Simulation summary

Task: estimate the PBEsol result for Cs2CoS2F in P-3m1, No. 164.
Answer: elastic constant C13 33.01 GPa, elastic constant C33 104.8 GPa, elastic constant C44 30.21 GPa, Poisson's ratio (Hill average) 0.268, longitudinal speed of sound in a polycrystal 4.315 km/s and transverse speed of sound in a polycrystal 2.430 km/s

Q: What does PBEsol give for ordered Sc0.5In0.5N in R-3m, No. 166?
A: The elastic constant C13 is 102.3 GPa, the elastic constant C33 is 358.8 GPa, the elastic constant C44 is 86.02 GPa, the Poisson's ratio (Hill average) is 0.263, the longitudinal speed of sound in a polycrystal is 7.230 km/s and the transverse speed of sound in a polycrystal is 4.099 km/s.

Q: What does HISS give for NaRhS2 in R-3m?
A: The elastic constant C13 is 42.00 GPa, the elastic constant C33 is 93.84 GPa, the elastic constant C44 is 31.15 GPa, the Poisson's ratio (Hill average) is 0.267, the longitudinal speed of sound in a polycrystal is 5.466 km/s and the transverse speed of sound in a polycrystal is 3.080 km/s.

Q: What does HSE06 give for LaSc3 in P-6m2, No. 187?
A: The elastic constant C13 is 22.82 GPa, the elastic constant C33 is 82.26 GPa, the elastic constant C44 is 25.61 GPa, the Poisson's ratio (Hill average) is 0.287, the longitudinal speed of sound in a polycrystal is 4.313 km/s and the transverse speed of sound in a polycrystal is 2.359 km/s.

Q: What does PBEsol give for NaLuBi2O6 in R3, No. 146?
A: The elastic constant C13 is 67.26 GPa, the elastic constant C33 is 122.5 GPa, the elastic constant C44 is 46.19 GPa, the Poisson's ratio (Hill average) is 0.308, the longitudinal speed of sound in a polycrystal is 4.474 km/s and the transverse speed of sound in a polycrystal is 2.355 km/s.

Task: estimate the PBEsol result for Cd4HgS5 in R3m.
Answer: elastic constant C13 43.93 GPa, elastic constant C33 95.32 GPa, elastic constant C44 14.91 GPa, Poisson's ratio (Hill average) 0.371, longitudinal speed of sound in a polycrystal 3.943 km/s and transverse speed of sound in a polycrystal 1.784 km/s

Q: What does PBEsol give for CsKLi2S2 in P4mm, No. 99?
A: The elastic constant C13 is 14.10 GPa, the elastic constant C33 is 24.24 GPa, the elastic constant C44 is 9.57 GPa, the Poisson's ratio (Hill average) is 0.240, the longitudinal speed of sound in a polycrystal is 3.667 km/s and the transverse speed of sound in a polycrystal is 2.145 km/s.

Task: estimate the PBEsol result for K3In2Br5 in I4/mmm.
Answer: elastic constant C13 5.98 GPa, elastic constant C33 41.21 GPa, elastic constant C44 3.64 GPa, Poisson's ratio (Hill average) 0.317, longitudinal speed of sound in a polycrystal 2.769 km/s and transverse speed of sound in a polycrystal 1.434 km/s